Calculated properties

PBE0-D3(BJ)//ωB97X-D3(BJ) gives the electron-induced heterolytic dissociation ReO₃(NH₂) → ReO₃⁻ + NH₂⁺ in the gas phase (remark: not checked against measurements) a 0 K thermochemical limit for the reaction of 11.72 eV.

r²SCAN-D4//ωB97X-D3(BJ) gives the gas-phase dissociative electron attachment e⁻ + AlMe2(OEt) → AlMe2 + OEt⁻ (remark: not checked against measurements) a 0 K thermochemical limit for the reaction of 3.19 eV.

B2GP-PLYP-D3(BJ)//ωB97X-D3(BJ) predicts that the gas-phase dissociative ionization e⁻ + Hdmae → CH2NMe2⁺ + CH2OH + 2 e⁻ (parent molecule: 2-dimethylaminoethanol) (remark: this method's mean absolute error is over its lab check's limit) has a 0 K thermochemical limit for the reaction of 8.73 eV.

ωB97M-V//ωB97X-D3(BJ) predicts that dissociative electron attachment to gas-phase RuI(CO)₃ producing RuI(CO)₂⁻ and CO (remark: not checked against measurements; unsure, as CCSD(T) disagrees) has a 0 K thermochemical limit for the reaction of -1.31 eV.

B2GP-PLYP-D3(BJ)//ωB97X-D3(BJ) predicts that the gas-phase dissociative electron attachment e⁻ + SnMeI2 → SnMeI + I⁻ (remark: not checked against measurements) has a 0 K thermochemical limit for the reaction of -1.47 eV.

PBE0-D3(BJ)//ωB97X-D3(BJ) gives the gas-phase dissociative ionization e⁻ + AsH2(tBu) → AsH2 + tBu⁺ + 2 e⁻ (remark: not checked against measurements) a 0 K thermochemical limit for the reaction of 9.02 eV.

ωB97M-V//ωB97X-D3(BJ) predicts that the gas-phase ion-pair formation e⁻ + AlMe2(CH2SiMe3) → AlMe2⁺ + CH2SiMe3⁻ + e⁻ (remark: not checked against measurements) has a 0 K thermochemical limit for the reaction of 8.84 eV.

r²SCAN-D4//ωB97X-D3(BJ) gives the gas-phase dissociative electron attachment e⁻ + HiPr-amd → CH3CHNC(CH3)NHCH(CH3)2 + CH3⁻ (parent molecule: N,N'-diisopropylacetamidine) (remark: not checked against measurements) a 0 K thermochemical limit for the reaction of 2.86 eV.

ωB97M-V//ωB97X-D3(BJ) gives the gas-phase dissociative electron attachment e⁻ + ReMe4 → ReMe3⁻ + CH3 (remark: not checked against measurements) a 0 K thermochemical limit for the reaction of 2.11 eV.

r²SCAN-D4//ωB97X-D3(BJ) predicts that electron-impact ion-pair formation from gas-phase HfF(NH₃) giving Hf(NH₃)⁺ and F⁻ (remark: not checked against measurements) has a 0 K thermochemical limit for the reaction of 9.17 eV.

B2GP-PLYP-D3(BJ)//ωB97X-D3(BJ) gives the H-loss channel forming NH₂⁻ in DEA to gaseous NH₃ (remark: not checked against measurements) a 0 K thermochemical limit for the reaction of 3.81 eV.

B2GP-PLYP-D3(BJ)//ωB97X-D3(BJ) gives the gas-phase ion-pair formation e⁻ + GaMe2(NEtMe) → GaMe2⁻ + NEtMe⁺ (rearranged) + e⁻ (remark: not checked against measurements) a 0 K thermochemical limit for the reaction of 7.70 eV.

ωB97M-V//ωB97X-D3(BJ) gives the gas-phase ion-pair formation e⁻ + MoCp(CO)(NO) → MoCp(NO)⁻ + CO⁺ + e⁻ (remark: not checked against measurements; the double hybrid and the other functionals disagree) a 0 K thermochemical limit for the reaction of 14.79 eV.

ωB97M-V//ωB97X-D3(BJ) gives electron-impact ion-pair formation from gas-phase MnF₂ giving MnF⁺ and F⁻ (remark: not checked against measurements) a 0 K thermochemical limit for the reaction of 10.17 eV.

CCSD(T)//ωB97X-D3(BJ) gives electron-impact cracking of MgI(OH) gas to Mg(OH)⁺ + I + 2e⁻ (remark: not checked against measurements) a 0 K thermochemical limit for the reaction of 10.81 eV.

B2GP-PLYP-D3(BJ)//ωB97X-D3(BJ) predicts that the H-loss channel forming PH(NH₂)⁻ in DEA to gaseous PH₂(NH₂) (remark: not checked against measurements) has a 0 K thermochemical limit for the reaction of 2.63 eV.

ωB97M-V//ωB97X-D3(BJ) gives the gas-phase dissociative ionization e⁻ + Ti(NMe2)2(OH) → Ti(NMe2)(OH) + NMe2⁺ + 2 e⁻ (remark: not checked against measurements; a ground state's spin is unsure; the ion is taken intact, though it has a lower isomer) a 0 K thermochemical limit for the reaction of 12.33 eV.

PBE0-D3(BJ)//ωB97X-D3(BJ) predicts that the gas-phase dissociative electron attachment e⁻ + Al(nPr)Cl → AlCl⁻ + nPr (remark: not checked against measurements) has a 0 K thermochemical limit for the reaction of 1.10 eV.

PBE0-D3(BJ)//ωB97X-D3(BJ) gives the gas-phase ion-pair formation e⁻ + Al(allyl) → Al⁺ + allyl⁻ + e⁻ (remark: not checked against measurements) a 0 K thermochemical limit for the reaction of 8.31 eV.

r²SCAN-D4//ωB97X-D3(BJ) predicts that the gas-phase ion-pair formation e⁻ + BH2(SiMe3) → BH(SiMe3)⁺ + H⁻ + e⁻ (remark: not checked against measurements) has a 0 K thermochemical limit for the reaction of 10.44 eV.

ωB97M-V//ωB97X-D3(BJ) predicts that the gas-phase dissociative electron attachment e⁻ + SiH(NsBu2) → SiH + NsBu2⁻ (remark: not checked against measurements) has a 0 K thermochemical limit for the reaction of 3.19 eV.

CCSD(T)//ωB97X-D3(BJ) gives the gas-phase electron-impact dissociative ionization GeCl₂(NH₂) + e⁻ → NH₂⁺ + GeCl₂ + 2e⁻ (remark: not checked against measurements) a 0 K thermochemical limit for the reaction of 12.75 eV.

r²SCAN-D4//ωB97X-D3(BJ) gives the gas-phase ion-pair formation e⁻ + MoCl2(PMe3) → MoCl(PMe3)⁺ + Cl⁻ + e⁻ (remark: not checked against measurements) a 0 K thermochemical limit for the reaction of 6.92 eV.

CCSD(T)//ωB97X-D3(BJ) predicts that the gas-phase dissociative electron attachment e⁻ + GaMe3(AsH3) → GaMe3⁻ + AsH3 (remark: not checked against measurements) has a 0 K thermochemical limit for the reaction of 0.33 eV.